First-principles data

When TiSn3S3Se5 in P3m1 (+1.6% uniaxial strain along [1-100]) is calculated with r2SCAN+D3(BJ), the lowest optical phonon at the zone centre (negative if imaginary) is 15.49 cm⁻¹.

We ran SCAN+rVV10 on ZrV5Au2 in P-4m2 (remark: doubtful: it includes the strain energy of another functional's geometry) and found that its energy of mixing from V3Au and Zr3Au in the Pm-3n structure is 79.56 meV/atom.

We ran rSCAN on tetragonal potassium niobium oxide and found that its calculated smallest direct gap is 2.950 eV.

When MnCu2Ga in P4/mmm is calculated with HSE06 hybrid DFT (remark: not the ground state; doubtful: it relaxed to a cell whose proportions differ from the given one's by over 8%; without LO-TO splitting), the highest zone-center phonon is 225 cm⁻¹.

We ran PET-MAD-S 1.6 (machine-learned potential) on Ga4P3Bi in P-43m and found that its volume is 22.9 Å³ per atom.

When Al5N4P in I-4m2 is calculated with r2SCAN meta-GGA, the volume is 12.0 Å³ per atom.

When HfVSi2C4 in P3m1 is calculated with DFT (PBEsol), the calculated band gap is 0.00 eV.

When Pt2CuAl in P4/mmm is calculated with r2SCAN meta-GGA, the volume is 13.8 Å³ per atom.

When beta-Y2Si2O7 in C2/m is calculated with rev-vdW-DF2, the formation energy is -3.44 eV per atom.

When BaRuPb2O6 in R-3 is calculated with HSE06 hybrid DFT, the density of states within about 0.2 eV of the Fermi level is 0.159 states/eV per atom, the spin polarisation near the Fermi level is 99.99 % and the largest spin moment on one atom is 1.584 μB.

We ran N12 on Al3B2P4Sb in R3m and found that its calculated band gap is 0.00 eV.

We ran HSE06 hybrid DFT on YScAl2O6 in R-3 and found that its calculated band gap is 6.69 eV.

When germanium diselenide in P6_3mc (-4.5% biaxial strain in the (0001) plane, other dimensions held) is calculated with r2SCAN+rVV10, the mean distance to the nearest neighbour is 2.503 Å, the shortest distance from Se to its first shell of neighbours is 2.503 Å and the longest distance from Se to its first shell of neighbours is 2.504 Å.

When CdPbSeTe in P3m1 (at 1.5 GPa) is calculated with r2SCAN+D3(BJ) (remark: without LO-TO splitting), the highest zone-center phonon is 181 cm⁻¹.

We ran DFT-LDA on BaCa3Te4 in P4/mmm and found that its elastic constant C13 is 12.50 GPa, its elastic constant C33 is 99.89 GPa, its elastic constant C44 is 15.73 GPa, its Poisson's ratio (Hill average) is 0.257, its longitudinal speed of sound in a polycrystal is 3.884 km/s and its transverse speed of sound in a polycrystal is 2.220 km/s.

We ran PET-OMat-S (machine-learned potential) on Sc4Zr2Al2ON in I4/mmm (on the lattice of Sc4Zr2In2ON) and found that its lowest optical phonon at the zone centre (negative if imaginary) is 85.93 cm⁻¹.

When SrPbF4 in R-3m is calculated with DFT (PBEsol), the electron effective mass is 0.59 electron masses.

We ran HSE06 hybrid DFT on NaGeAs in P3m1 and found that its calculated smallest direct gap is 1.281 eV.

We ran r2SCAN meta-GGA on Sc7GaN8 in P4/mmm and found that its hole mass (harmonic mean over directions) is 0.363 m_e.

We ran DFT-LDA on MgSn4Se5 in R-3m (+1% biaxial strain in the (0001) plane) and found that its density of states within about 0.2 eV of the Fermi level is 0.020 states/eV per atom, its energy relative to the unstrained cell is 1.334 meV/atom and its mean in-plane stress, positive in tension is 0.883 GPa.

When La6InAgZn4 in I4/mmm is calculated with r2SCAN meta-GGA, the volume is 27.5 Å³ per atom.

We ran DFT (PBEsol) on Nb3Mo3CuAl in R3 and found that its lowest optical phonon at the zone centre (negative if imaginary) is 91.15 cm⁻¹.

We ran r2SCAN+SOC on InAlB2Sb4 in Pmm2 and found that its formation energy is 0.27 eV per atom.

We ran DFT (PBEsol) on RuBiSe in P2_1/c and found that its electron effective mass is 0.40 electron masses.